r2SCAN meta-GGA run on NaTaO2 (P63/mmc) finished: hole mass (harmonic mean over directions) = 0.652 m_e